Simulation summary

compound & space group & method & result \\
\hline
Ba$_2$GdNbO$_6$ double perovskite & I4/m, no. 87 & r2SCAN meta-GGA & μ_0M_s 0.53 T \\
CrFeCoSi & F$\bar{4}$3m, no. 216 & r2SCAN meta-GGA & free-carrier plasma energy without interband screening 2.34 eV; lowest plasmon energy 21.77 eV; solar absorptance α$_s$ (opaque) 48 %; visible transmittance T$_{vis}$ at a film thickness of 10 nm 18 %; mean imaginary part of the interband dielectric function from 800 to 2500 nm 25 \\